DFT results

AcGaSe2 (P21/m, monoclinic); r2SCAN+rVV10; Bader volume averaged over Ga sites: 19.8 Å^3; Bader volume averaged over Ac sites: 24.4 Å^3; Bader volume averaged over Se sites: 31.3 Å^3
LuMn4Al8 (I4/mmm); r²SCAN; Bader volume averaged over Lu sites: 15.2 Å^3; Bader volume averaged over Mn sites: 18.7 Å^3; Bader volume averaged over Al sites: 13.4 Å^3
BaLaFe2O6 (Fm-3m, cubic); r2SCAN+U; Bader volume averaged over Ba sites: 19.4 Å^3; Bader volume averaged over La sites: 18.3 Å^3; Bader volume averaged over Fe sites: 6.9 Å^3; Bader volume averaged over O sites: 11.7 Å^3
fluoride garnet Na3Li3In2F12; r²SCAN; Bader volume averaged over Na sites: 8.4 Å^3; Bader volume averaged over Li sites: 2.9 Å^3; Bader volume averaged over In sites: 11.1 Å^3; Bader volume averaged over F sites: 16.1 Å^3